Simulation summary

[BEEF-vdW] orthorhombic AgPt5 (Cmmm): computed VBM–CBM gap = 0.00 eV
[HSE12] trigonal BiSF (P3m1), 2D sheet, number of layers: 2: computed VBM–CBM gap = 2.03 eV
[r2SCAN] monoclinic Al6NAsSb4 (C2), Te_Sb (site 1 of 4), x_Te = 4.17%: lattice parameter a = 5.783 Å, b lattice parameter = 17.18 Å, unit-cell edge length c = 5.796 Å, ⟨d⟩ from the doped site to its 4 NNs = 2.685 Å, change in average atomic volume = 0.170 %
[LDA] zircon-type hafnium silicate, W_Si, sublattice concentration 1/8: net magnetic moment of the simulation cell (spin only) = 2 μB, largest atomic spin magnetic moment = 1.271 μB
[r2SCAN] URuGa (P31m), neutral Ga vacancy, 27-atom cell: electronic DOS in a window of about ±0.4 eV centered on the Fermi energy = 1.120 states/eV per atom, spin polarization near the Fermi level = 38.73 %, largest atomic spin magnetic moment = 2.043 μB
[PBEsol] ZrP2O6F2, neutral O vacancy in a sheet, 33-atom cell (remark: doubtful): electron affinity (EA) = 3.81 eV
[AM05] delafossite silver aluminate (R-3m), Cr_Ag, x_Cr = 7.69%: computed ε(lowest unoccupied) − ε(highest occupied) = 0.304 eV
[PET-MAD-S 1.6 (machine-learned potential)] CsRbAu2S4 (P4/m): polycrystalline shear wave velocity = 1.627 km/s, Debye temperature from elastic wave velocities = 177.5 K
[HSE06] Au2CuAg3In8 (P1) (remark: doubtful: it includes the strain energy of another functional's geometry): formation energy from the elements = -0.10 eV atom⁻¹
[r2SCAN+D3(BJ)] monoclinic ordered TaSe1.25S0.75 (Cm): volume per atom = 21.5 A^3/atom
[MACE-MPA-0 (machine-learned potential)] tetragonal CrTi4N5 (110) (I4/mmm), 8.4 Å thick film (remark: not the ground state): E_surf = 1.20 J/m^2
[r2SCAN] triclinic Al2Se2S (P1): formation energy from the elements = -1.08 eV atom⁻¹
[EAM (force field)] TiNi4Cu3 (I4/mmm) (remark: without LO-TO splitting): highest optical phonon frequency at Γ = 330 cm-1
[r2SCAN] monoclinic BiSnCuSe3 (001) (P21/m), 8.8 Å thick film: electron affinity (EA) = 3.82 eV
[HSE06] orthorhombic Ga2IrZr (001) (Cmcm), 12.8 Å thick film (remark: doubtful: it includes the strain energy of another functional's geometry): E_surf = 1.77 J/m^2
[PBEsol] orthorhombic Al6NiRhCo4 (Imm2) (remark: doubtful: the average over energy may be far from the value at the Fermi level itself, and can even change the other way): electronic DOS in a window of about ±0.4 eV centered on the Fermi energy = 0.505 states/eV per atom
[optB88-vdW] cubic vanadium (V) (Im-3m): electronic DOS in a window of about ±0.4 eV centered on the Fermi energy = 1.644 states/eV per atom
[r2SCAN] hexagonal dihafnium sulfide (Hf2S) (P63/mmc), Pd_Hf, x_Pd = 6.25%: electronic DOS in a window of about ±0.4 eV centered on the Fermi energy = 0.419 states/eV per atom
[LDA] monoclinic Ga2ScYN4 (P2/m), V_Y[0], supercell of 32 atoms (remark: doubtful: the moment doesn't fit the electron count, so bands are partly filled on this k-mesh): net magnetic moment of the simulation cell (spin only) = 2.558 μB, largest atomic spin magnetic moment = 0.218 μB
[PBEsol] L12 Rh3Ta, Ti_Rh, sublattice concentration 1/24: electronic DOS in a window of about ±0.4 eV centered on the Fermi energy = 0.609 states/eV per atom
[PBEsol] TaCu2Al (P4mm) (remark: without LO-TO splitting): highest optical phonon frequency at Γ = 316 cm-1
[HSE06] tetragonal GaAuMg6 (100) (I4/mmm), 9.8 Å thick film (remark: doubtful: it includes the strain energy of another functional's geometry): E_surf = 0.62 J/m^2
[r2SCAN] triclinic ordered Zr5Mo0.5W0.5 (P-1): electronic DOS in a window of about ±0.4 eV centered on the Fermi energy = 1.245 states/eV per atom, mixing energy relative to Zr5Mo and Zr5W in the C2/m structure = -0.081 meV/atom
[PBEsol] Mg3La4Y (P4/mmm): elastic modulus C33 = 44.13 GPa, elastic modulus C44 = 34.70 GPa, Poisson's ratio (Voigt–Reuss–Hill average) = 0.262, polycrystalline longitudinal elastic wave velocity vl = 3.596 km/s, polycrystalline shear wave velocity = 2.043 km/s, Debye temperature from elastic wave velocities = 215.8 K